formula	symmetry	case	functional	remark	result
gaseous IrMeF3	-	name: trifluoro(methyl)iridium	ωB97X-D3(BJ)	a ground state's spin is unsure	largest angle subtended at Ir by two F atoms 172 degrees
clean Si0.5Ge0.5(001)-2×1	-	band of the symmetric Si-H stretch of SiH3 bonded to Si (one mode per cell) at the reacting site after the step SiH4(g) → SiH3* + H* (at the two atoms of one dimer (bare Si and bare Si)), 2.5 nm² cell	DFT (PBEsol)	the product may have lower forms	mean length of the bonds involved in the stretch 1.501 Å
bare TiN (100) substrate	-	C atom (bonded to 3 H and C; one of 2 alike) of intact adsorbed iPrOH, coverage 0.86 per nm²	r2SCAN ΔSCF on r2SCAN+rVV10 geometries	not checked against measurements; the hole is probably overscreened in this small cell	core-level C 1s binding-energy shift (relative to C bonded to 3 H and C in gaseous iPrOH, after adding the adsorbate-free surface's work function) -1.43 eV; final-state (screening) part of the C 1s shift (relative to C bonded to 3 H and C in gaseous iPrOH, after adding the adsorbate-free surface's work function) -1.97 eV
WSi2	No. 139	copper interstitial migration	PBEsol on r2SCAN geometries	not checked against measurements; may not be converged with the cell's size	solution energy at the highest saddle point, relative to bulk Cu 6.63 eV
monoclinic (P21/c) ZrO2 with Al on 3.12% of the cation sites and F on 1.56% of the anion sites	-	stress-free, one quasi-random Zr31AlO63F cell	DFT (r2SCAN)	not checked against measurements	relative energy (polar Pca2_1 phase = 0) -47.8 meV per formula unit
BO_ads → B_ads + O_ads on RhAl(110), Al/Rh-terminated	-	-	RPBE//rev-vdW-DF2	not checked against measurements	reaction energy with each species adsorbed separately 1.29 eV
corundum (Al2O3)	-	calcium substituting for aluminum, net spin 1 μB at charge 0 and 0 μB at charge -1	DD-r2SCAN	-	generalised configuration coordinate offset ΔQ between the 0 and -1 charge states 1.75 amu^½ Å; largest single-atom relaxation between charge states 0 and -1 0.17 Å
anosovite-type Ta3N5	-	tungsten at an interstitial site	DFT (r2SCAN)	-	nearest-neighbour W–N distance, charge state +6 1.99 Å; nearest-neighbour W–N distance, charge state +3 2.15 Å; nearest-neighbour W–N distance, charge state +2 2.16 Å
a-InZnO (In:Zn = 1:5)	-	Zn atom (bonded to 3 O and 1 H; to 4 O without the defect; 1.81 Å from the defect) at an O vacancy holding one H (charge +1; as H on metal; the missing O was bonded to 4 Zn; nearest metals Zn at 2.0 Å, Zn at 2.1 Å, Zn at 2.2 Å, Zn at 2.6 Å and Zn at 3.6 Å)	LAK on r2SCAN geometries	such values missed their lab check; a learned potential made the glass; includes a lasting rearrangement of the glass	zinc-67 quadrupolar coupling C_Q -25.8 MHz
2×1-reconstructed Si(100) with both atoms of each dimer terminated by one H apiece	-	reaction Mo(MeCp)(CO)2(NO) → Mo(MeCp)(CO)(NO)* + CO (Mo(MeCp)(CO)2(NO) = dicarbonyl(methylcyclopentadienyl)(nitrosyl)molybdenum), 1.18 nm² cell, gas at 10 Pa	transition-state theory on optB88-vdW//r2SCAN+rVV10	r2SCAN+rVV10 missed its lab check on sticking probabilities	Arrhenius Ea of the reaction from the adsorbed state at 250 °C 1.50 eV; log10 of the rate constant from the adsorbed state in s⁻¹ at 250 °C -1.7; log10 kr (reverse reaction, kr in s⁻¹) at 250 °C 4.5; log10 of the probability of reaction per gas-surface collision at 250 °C -13.4
an isolated pair of neutral In and I atoms	-	lowest electronic state found, classical scattering by the repulsive part of the potential, by centre-of-mass energy	scalar-relativistic LDA	not checked against measurements	σMT(E = 100 eV) 5.59 Å²; σMT(E = 300 eV) 3.64 Å²; σMT(E = 1000 eV) 2.08 Å²; σMT(E = 3000 eV) 1.12 Å²
gaseous TaI5	-	-	PBE0-D3(BJ)	-	shortest Ta-I bond in the coordination sphere of the central atom 2.639 Å; maximum Ta-I distance between the central atom and its ligands 2.693 Å; IAO atomic charge at the Ta centre 0.79 e; net Bader charge on the Ta center 1.96 e
an antiparallel bilayer of MgCl2 on H-MoTe2 in AbA AcB stacking	-	sites lettered from the bottom, anions in capitals, strained to a common lattice	rev-vdW-DF2	not checked against measurements; sensitive to the choice of valence shells	ΔE_tot w.r.t. AbA BaC stacking 48.80 meV per unit cell; interlayer gap Δz between the interfacial atomic planes 3.921 Å
non-crystalline Si3N4 with 4.3 surface NH2 and 4.3 surface NH per square nanometer	-	SiH3(NSi2H6) adsorbed, 1.16 nm² cell	rev-vdW-DF2//r2SCAN+rVV10	not checked against measurements; one patch of a glass that a learned potential made; the slab has a lower form	molecular adsorption energy (negative if bound) -0.64 eV
unsupported 5-cation-layer (111) slab cleaved from ferroelectric o-Hf0.5Zr0.5O2 (Pca21)	-	polar axis c, Hf and Zr in alternate planes, with 4 × (O added as a peroxide) on each face per 45 Å² cell	one-shot HSE06 on r2SCAN+rVV10 orbitals and geometries	not checked against measurements; the k-mesh can miss a band edge	electron affinity of the P+ face measured from the bulk EC 2.44 eV; depth of the bulk conduction band minimum below the vacuum level of the negative polar face 3.55 eV
amorphous In-Ga-Zn oxide (In:Ga:Zn = 2:1:1)	-	Ga atom (with a share of the trapped electrons; neighbours O at 1.82, 1.83 and 1.91 Å; nearest metal Ga at 2.48 Å; 3.33 Å from the defect) at an O vacancy holding one H (charge -1; as H on metal; the missing O was bonded to 1 In, 1 Ga and 1 Zn; nearest metals Zn at 1.9 Å, In at 2.2 Å, Ga at 2.4 Å, Ga at 3.0 Å and Ga at 3.4 Å)	LAK ΔSCF on r2SCAN geometries	not checked against measurements; a learned potential made the glass; metals trap two of the electrons, and in HSE06 such forms are almost never as stable as charge +1; includes a lasting rearrangement of the glass; without the cell's charged background, about 0.2 eV higher per unit of positive charge	ΔBE(Ga 2p) relative to the Ga mean in the defect-free film -0.66 eV
non-crystalline Ta2O5 with 4.7 surface OH groups per square nanometer	-	reaction pyridine → C5H5N(H)* (in which the surface's O-H bond parts, with what it took from the surface in brackets), 1.27 nm² cell, gas at 10 Pa	transition-state theory on ωB97M-V//r2SCAN+rVV10	r2SCAN+rVV10 missed its lab check on sticking probabilities; from a constrained structure, not a true saddle; one patch of a glass that a learned potential made; the product can fall back, so it assumes a further step that takes 1 s; the product isn't quite the equation's; the slab has a lower form; with estimated vibrations	log10 of the net rate per site in s⁻¹ at 150 °C, ignoring competing reactions -5.1; log10 of the net rate per site in s⁻¹ at 250 °C, ignoring competing reactions -4.3; log10 of the net rate per site in s⁻¹ at 350 °C, ignoring competing reactions -5.2; log10 of the net rate per site in s⁻¹ at 450 °C, ignoring competing reactions -6.3
atomic carbon adsorbed on the Si-terminated (210) surface of HfSi (b < c < a setting)	-	-	r2SCAN+rVV10//rev-vdW-DF2	the same calculation in rev-vdW-DF2 missed its lab check; the surface itself rearranges	formation energy relative to CH4(g) and H2(g) 2.59 eV
AlF3/α-AlF3(01-12) with one AlF3 unit added	-	ligand transfer F* + HCOOH → HCOO* + HF, which hands HCOO to the added Al atom (originally bonded to 5 F), 1.92 nm² cell	HSE06-D3(BJ)//r2SCAN+rVV10	not checked against measurements; the product has a lower form	energy of reaction between the separated reactants and the separated products 0.52 eV; ΔE_des of the gaseous product 1.41 eV
monoclinic HfO2	P21/c	C on O's site next to Mg on Hf's site, charge +1, at a 3-fold site of O, C1 symmetry, local vibrational mode: the only one	DFT (r2SCAN)	-	fraction of the mode's kinetic energy localized on the defect's C atom 0.63; modal KE fraction (O neighbour, 1.42 Å from defect C) 0.23; modal KE fraction (O neighbour, 1.44 Å from defect C) 0.13
gaseous RhH2Cl	-	name: chlorodihydridorhodium	r2SCAN-D4//ωB97X-D3(BJ)	not checked against measurements; a species has a lower, rearranged form	vertical IE 9.28 eV; electron affinity at the fixed neutral geometry 1.37 eV; adiabatic electron affinity 2.33 eV
gas-phase Br-loss channel [WO2Br2]⁺ → [WO2Br]⁺ + Br	-	-	ωB97M-V//ωB97X-D3(BJ)	not checked against measurements	0 K dissociation energy 1.98 eV
an O vacancy in amorphous InGaZnO4 (cooled at 270 K/ps)	-	168-atom sample no. 1, Fermi level at the conduction band minimum, against ½O2	HISS	a learned potential made the glass; not checked against measurements; corrected for the glass's own relaxation	formation energy at the most stable site in charge state +2 3.18 eV
4H-SiC	-	scandium substituting for carbon, on the 2b site with 4 Si neighbours at a mean 1.88 Å	DFT (r2SCAN)	-	scandium Bader net charge at a total defect charge of +3 1.34 e; scandium Bader net charge at a total defect charge of +2 1.27 e; scandium Bader net charge at a total defect charge of +1 1.23 e